Computed values

amorphous HfO2 with 6.7 OH per nm², reaction [I]* + HfCp(NMe2)3 → NMe2* + [I]Hf(C5H5)(NMe2)2 (HfCp(NMe2)3 = (cyclopentadienyl)tris(dimethylamido)hafnium) at a full inhibitor layer of iodoethane (bound by EtI → C2H5* + I*; 1.7 per nm²), 1.19 nm² cell, gas at 10 Pa | transition-state theory on ωB97M-V//r²SCAN+rVV10 (remark: not checked against measurements; from a constrained structure, not a true saddle; one patch of a glass that a learned potential made; other bonds change too; with estimated vibrations) | log10 of the net turnover frequency in s⁻¹ at 150 °C, neglecting competing reactions -7.8 | log10 of the net turnover frequency in s⁻¹ at 250 °C, neglecting competing reactions -7.7 | log10 of the net turnover frequency in s⁻¹ at 350 °C, neglecting competing reactions -7.6
clean Ru(0001), reaction Ru(chd)(CO)3 → Ru(chd)(CO)2* + CO* (Ru(chd)(CO)3 = tricarbonyl(1,3-cyclohexadiene)ruthenium) at a full inhibitor layer of ethanol (bound by EtOH → C2H5O* + ½ H2; 5.7 per nm²), surface cell area 1.57 nm², p = 10 Pa | transition-state theory on r²SCAN+rVV10 (remark: not checked against measurements; a spectator ligand has slipped on or left its metal; from a constrained structure, not a true saddle; the inhibitors move aside, over an unknown barrier; the top may be a constrained point on the way into the layer; with estimated vibrations) | log10 of the net turnover frequency in s⁻¹ at 150 °C, neglecting competing reactions -6.4 | log10 of the net turnover frequency in s⁻¹ at 250 °C, neglecting competing reactions -5.6 | log10 of the net turnover frequency in s⁻¹ at 350 °C, neglecting competing reactions -5.0
alpha-cristobalite SiO2(101) with 4.9 surface Si-H sites/nm², reaction Si-H* + MoOCl4 → Si-(MoOCl4·H)*, surface cell area 1.63 nm², p = 10 Pa | transition-state theory on r²SCAN+rVV10 (remark: this method missed its lab check on sticking probabilities; the product can fall back, so it assumes a further step that takes 1 s; with estimated vibrations) | log10 of the net turnover frequency in s⁻¹ at 150 °C, neglecting competing reactions -10.8 | log10 of the net turnover frequency in s⁻¹ at 250 °C, neglecting competing reactions -9.2 | log10 of the net turnover frequency in s⁻¹ at 350 °C, neglecting competing reactions -9.7 | log10 of the net turnover frequency in s⁻¹ at 450 °C, neglecting competing reactions -10.3
amorphous Si3N4 with 4.3 NH2 and 4.3 NH per nm², reaction [C5H7O2]* + Ti(NMe2)4 → NMe2* + [C5H7O2]Ti(NMe2)3 (Ti(NMe2)4 = tetrakis(dimethylamido)titanium) at a full inhibitor layer of acetylacetone (enol) (bound by Hacac + NH2* → C5H7O2* + NH3; 3.4 per nm²), less one molecule per cell,, 1.16 nm² cell, gas at 10 Pa | transition-state theory on rev-vdW-DF2//r²SCAN+rVV10 (remark: not checked against measurements; from a constrained structure, not a true saddle; its edge-sharing tetrahedra may be unusually reactive; one patch of a glass that a learned potential made; the final products' energy is unknown; the slab has a lower form; with estimated vibrations) | log10 of the net turnover frequency in s⁻¹ at 150 °C, neglecting competing reactions -45.1 | log10 of the net turnover frequency in s⁻¹ at 250 °C, neglecting competing reactions -37.3 | log10 of the net turnover frequency in s⁻¹ at 350 °C, neglecting competing reactions -31.9
bare TiN(100) slab, reaction Mo(PhEt)2 → C16H19Mo* + H* (by C-H scission, on the surface's metal atoms; Mo(PhEt)2 = bis(ethylbenzene)molybdenum) at a full inhibitor layer of bis(dimethylamino)dimethylsilane (bound by SiMe2(NMe2)2 → SiC4H12N* + C2H6N*; 1.1 per nm²), surface cell area 1.78 nm², p = 10 Pa | transition-state theory on r²SCAN+rVV10 (remark: not checked against measurements; a structure isn't fully relaxed; assumes that the H is carried off; with estimated vibrations) | log10 of the net turnover frequency in s⁻¹ at 150 °C, neglecting competing reactions -13.2 | log10 of the net turnover frequency in s⁻¹ at 250 °C, neglecting competing reactions -11.1 | log10 of the net turnover frequency in s⁻¹ at 350 °C, neglecting competing reactions -9.6
clean W(110), reaction SiMe2(C2H4CF3)(NMe2) → SiC6H13NF3* + CH3* (SiMe2(C2H4CF3)(NMe2) = (dimethylamino)dimethyl(3,3,3-trifluoropropyl)silane), surface cell area 1.13 nm², p = 10 Pa | transition-state theory on rev-vdW-DF2//r²SCAN+rVV10 (remark: this method missed its lab check on sticking probabilities; with estimated vibrations) | log10 of the net turnover frequency in s⁻¹ at 150 °C, neglecting competing reactions 1.2 | log10 of the net turnover frequency in s⁻¹ at 250 °C, neglecting competing reactions 0.2 | log10 of the net turnover frequency in s⁻¹ at 350 °C, neglecting competing reactions -0.4 | log10 of the net turnover frequency in s⁻¹ at 450 °C, neglecting competing reactions -0.8
hydroxylated monoclinic ZrO2(-111), with 4.5 bridging OH per nm², reaction C4H9S* + H2O → BuSH + OH* at a full inhibitor layer of butanethiol (bound by BuSH + OH* → C4H9S* + H2O; 3.0 per nm²), 1.33 nm² cell, gas at 10 Pa | transition-state theory on HSE06-D3(BJ)//r²SCAN+rVV10 (remark: r2SCAN+rVV10 missed its lab check on layers' densities and losses; the loss may only thin the layer) | log10 of the net turnover frequency in s⁻¹ at 150 °C, neglecting competing reactions -3.6 | log10 of the net turnover frequency in s⁻¹ at 250 °C, neglecting competing reactions -1.7 | log10 of the net turnover frequency in s⁻¹ at 350 °C, neglecting competing reactions -0.5 | log10 of the net turnover frequency in s⁻¹ at 450 °C, neglecting competing reactions 0.4
clean Cu(111), reaction Hf(NO3)4 → HfN4O12* (with its ring open) at a full inhibitor layer of acetic acid (bound by AcOH → C2H3O2* + ½ H2; 6.7 per nm²), surface cell area 1.48 nm², p = 10 Pa | transition-state theory on rev-vdW-DF2//r²SCAN+rVV10 (remark: not checked against measurements; an unconfirmed saddle; the inhibitors move aside, over an unknown barrier; the product can fall back, so it assumes a further step that takes 1 s; with estimated vibrations) | log10 of the net turnover frequency in s⁻¹ at 150 °C, neglecting competing reactions -9.4 | log10 of the net turnover frequency in s⁻¹ at 250 °C, neglecting competing reactions -8.1 | log10 of the net turnover frequency in s⁻¹ at 350 °C, neglecting competing reactions -8.8